| formula | symmetry | theory | result |
|---|---|---|---|
| C5H11F3N2 | P-1, No. 2 | r2SCAN+rVV10 | conduction-band effective mass at 18° from [110] 3.3 mₑ; conduction-band effective mass at 12° from [011] 5.6 mₑ; m_e* at 24° from the (100) plane normal 8.8 mₑ |
| AlAg5Mg6 | Immm, No. 71 | r2SCAN | shear modulus G 29.6 GPa; modulus of elasticity 77.6 GPa; Poisson's ratio 0.31; density ρ 5.43 g cm⁻³; B 68.2 GPa; universal elastic anisotropy (A_U) 5.1 |